Calculated properties

Task: estimate the transition-state theory on optB88-vdW//r2SCAN+rVV10 result for the reaction CF3C2H4SH → C3H4F3S* + H* (by C-H scission) on bare W(110) slab (1.13 nm² cell, gas at 10 Pa) (remark: r2SCAN+rVV10 missed its lab check on sticking probabilities; with estimated vibrations).
Answer: log10 of the net rate per site in s⁻¹ at 150 °C, ignoring competing reactions 4.1, log10 of the net rate per site in s⁻¹ at 250 °C, ignoring competing reactions 4.3, log10 of the net rate per site in s⁻¹ at 350 °C, ignoring competing reactions 4.3 and log10 of the net rate per site in s⁻¹ at 450 °C, ignoring competing reactions 4.1

Q: What does transition-state theory on r2SCAN+rVV10 give for the reaction SiMe3(NMe2) → SiMe3* + NMe2* (opening one of the surface's Si-O bonds; SiMe3(NMe2) = (dimethylamino)trimethylsilane) on Si-CH3-terminated amorphous SiO2 (4.1 groups per nm²) (1.45 nm² cell, gas at 10 Pa) (remark: this method missed its lab check on sticking probabilities; a higher saddle may lie on the way; an unconfirmed saddle; may include the release of crowding strain; one patch of a glass that a learned potential made; the product can fall back, so it assumes a further step that takes 1 s; the slab may have a lower form; with estimated vibrations)?
A: The log10 of the net rate per site in s⁻¹ at 150 °C, ignoring competing reactions is -26.8, the log10 of the net rate per site in s⁻¹ at 250 °C, ignoring competing reactions is -24.6, the log10 of the net rate per site in s⁻¹ at 350 °C, ignoring competing reactions is -23.1 and the log10 of the net rate per site in s⁻¹ at 450 °C, ignoring competing reactions is -21.9.

Q: What does transition-state theory on r2SCAN+rVV10 give for the reaction [C2H5O]* + Hf(NMe2)4 → NMe2* + [C2H5O]Hf(NMe2)3 (Hf(NMe2)4 = tetrakis(dimethylamido)hafnium) at a full inhibitor layer of ethanol (bound by EtOH + OH* → C2H5O* + H2O; 4.1 per nm²), less one molecule per cell, on amorphous TiO2 film surface with an areal OH density of 4.1/nm² (1.46 nm² cell, gas at 10 Pa) (remark: not checked against measurements; a higher saddle may lie on the way; in the adsorbed product the ligand only bridges to the surface; no saddle was found; one patch of a glass that a learned potential made; the products lie above the transition state; with estimated vibrations)?
A: The log10 of the net rate per site in s⁻¹ at 150 °C, ignoring competing reactions is 1.6, the log10 of the net rate per site in s⁻¹ at 250 °C, ignoring competing reactions is 3.0 and the log10 of the net rate per site in s⁻¹ at 350 °C, ignoring competing reactions is 3.0.

Q: What does transition-state theory on r2SCAN+rVV10 give for the reaction MoCp2H2 → MoH(C5H5)2* + H* (MoCp2H2 = bis(cyclopentadienyl)dihydridomolybdenum) at a full inhibitor layer of aniline (bound by aniline → C6H6N* + ½ H2; 2.6 per nm²), less one molecule per cell, on bare Mo(110) (1.54 nm² cell, gas at 10 Pa) (remark: not checked against measurements; assumes that the H is carried off; with estimated vibrations)?
A: The log10 of the net rate per site in s⁻¹ at 150 °C, ignoring competing reactions is 4.2, the log10 of the net rate per site in s⁻¹ at 250 °C, ignoring competing reactions is 4.2 and the log10 of the net rate per site in s⁻¹ at 350 °C, ignoring competing reactions is 4.1.